Hf4C3N(110) in P4/mmm, 9.2 Å thick; DFT (PBEsol); surface energy per unit area: 1.85 J m⁻²
Hg2Zn3S5(010) in Imm2, 9.9 Å thick; r2SCAN meta-GGA; surface energy per unit area: 0.31 J m⁻²